| compound | system | functional | remark | activation energy from the adsorbed reactant [eV] |
|---|---|---|---|---|
| reaction Mo(CH2CHCH2)Cp(CO)2* → MoCp(CO)2* + CH2CHCH2* on Mo(321) precovered with 1.8 (Cp) per nm² | slab cell with a surface area of 1.67 nm² | r2SCAN+rVV10//rev-vdW-DF2 | the same calculation in rev-vdW-DF2 missed its lab check on clean surfaces' barriers; an adsorbate's ring lies on the surface, and has nearly left its metal; it may split as it lands; the barrier may be far too high, as the path may not begin at the reactant's lowest pose; DFT didn't follow the whole path | 0.91 |
| elementary step NH<sub>3</sub>* → NH<sub>2</sub>* + H* on Ir(111) precovered with 1.9 cyclopentadienyl groups per nm² | slab cell with a surface area of 1.61 nm² | optB88-vdW//rev-vdW-DF2 | the same calculation in rev-vdW-DF2 missed its lab check on clean surfaces' barriers; the layer has a lower arrangement that the search missed | 1.16 |
| reaction Rh(EtCp)(cod)* → Rh(cyclo[CH2CH2CHCHCH2CHCHCH])(EtCp)* + H* on Rh(211) precovered with 7.9 NH per nm² | 1.78 nm² cell, cod: 1,5-cyclooctadiene | r2SCAN+rVV10//rev-vdW-DF2 | the same calculation in rev-vdW-DF2 missed its lab check on clean surfaces' barriers; the slab's lower magnetic state isn't used | 0.95 |